First-principles data

gas-phase reaction Ti(NMe2)3(OSiH3) → Ti(NMe2)3 + OSiH3 | r2SCAN-D4//PBE0-D3(BJ) (remark: not checked against measurements) | bond dissociation enthalpy (BDE) at 298 K: 518.4 kJ mol⁻¹
gas-phase reaction LaCl2(OiPr) → LaCl2 + OiPr | PBE0-D3(BJ) (remark: not checked against measurements) | bond dissociation enthalpy (BDE) at 298 K: 478.5 kJ mol⁻¹ | entropy of reaction, ΔS$_{rxn}$ (T = 298 K, P = 1 bar): 159 J/(mol K)
gas-phase reaction ZnMeF → ZnMe + F | ωB97M-V//PBE0-D3(BJ) | bond dissociation enthalpy (BDE) at 298 K: 537.2 kJ mol⁻¹ | reaction Gibbs free energy at 298 K and 1 bar: 497 kJ mol⁻¹ | reaction Gibbs free energy at 500 K and 1 bar: 469 kJ mol⁻¹ | reaction Gibbs free energy at 700 K and 1 bar: 441 kJ mol⁻¹
gas-phase reaction Ba(iPrCp)2 → Ba(iPrCp) + iPrCp | PBE0-D3(BJ) (remark: not checked against measurements) | bond dissociation enthalpy (BDE) at 298 K: 360.8 kJ mol⁻¹ | entropy of reaction, ΔS$_{rxn}$ (T = 298 K, P = 1 bar): 210 J/(mol K)
gas-phase reaction GaMe3(NMe3) → GaMe3 + NMe3 | ωB97M-V//PBE0-D3(BJ) (remark: this method missed its lab check) | bond dissociation enthalpy (BDE) at 298 K: 86.7 kJ mol⁻¹ | reaction Gibbs free energy at 298 K and 1 bar: 34 kJ mol⁻¹ | reaction Gibbs free energy at 500 K and 1 bar: 0.0 kJ mol⁻¹ | reaction Gibbs free energy at 700 K and 1 bar: -32 kJ mol⁻¹
gas-phase reaction Zn(CH2Ph)Cl → ZnCl + CH2Ph | r2SCAN-D4//PBE0-D3(BJ) (remark: the same calculation in ωB97M-V missed its lab check) | bond dissociation enthalpy (BDE) at 298 K: 233.0 kJ mol⁻¹
gas-phase reaction ScPhCl2 → ScCl2 + Ph | CCSD(T)//PBE0-D3(BJ) (remark: not checked against measurements) | bond dissociation enthalpy (BDE) at 298 K: 347.2 kJ mol⁻¹
gas-phase reaction SiH2(NHMe2) → SiH2 + HNMe2 | PBE0-D3(BJ) (remark: not checked against measurements) | bond dissociation enthalpy (BDE) at 298 K: 152.0 kJ mol⁻¹ | entropy of reaction, ΔS$_{rxn}$ (T = 298 K, P = 1 bar): 157 J/(mol K)